We ran rev-vdW-DF2 on Ge$_{4}$TeSe$_{3}$ in Pm$\bar{3}$m, #221 and found that its calculated band gap is 0.0 eV.
When Ni substituting for Co (next to 8 Si) in MoCo3Si5 in I-4m2 (1 in 12) is calculated with r2SCAN meta-GGA, the lattice constant a is 3.805 Å, the lattice constant c is 16.32 Å, the mean distance from the doped site to its 8 nearest neighbours is 2.341 Å and the change in volume per atom is 0.144 %.
We ran MACE-MPA-0 (machine-learned potential) on Zr$_{3}$RhCu$_{2}$Al$_{3}$ intermetallic in P$\bar{6}$2m, #189 and found that its volume is 17 Å³ per atom.
We ran r2SCAN meta-GGA on a neutral Na vacancy (8-fold site) in Na2PtTe2 in Cmc21 (30-atom cell) and found that its mean outward shift of the defect site's first shell of neighbours is 0.020 Å and its largest shift of a host atom is 0.175 Å.
When the (110) surface of La2AgCu in P4/mmm (10.5 Å film) is calculated with WC (remark: doubtful), the density of states within about 0.2 eV of the Fermi level is 1.138 states/eV per atom.
When a nanosheet of magnesium gallium telluride (MgGa$_{2}$Te$_{4}$) in R$\bar{3}$m, #166 (N = 2 layers) is calculated with HISS, the ionization energy is 5.1 eV.
We ran MS1 on the (110) surface of Sn2GeSi in I-42d (6.4 Å film, hydrogen-capped) and found that its ionization energy is 4.8 eV.
We ran HISS on a (10$\bar{1}$0) slab of La$_{6}$IrSn$_{2}$ intermetallic in P$\bar{6}$2m, #189 (slab thickness = 14.7 Å) and found that its density of states within about 0.2 eV of the Fermi level is 0.816 states/eV per atom.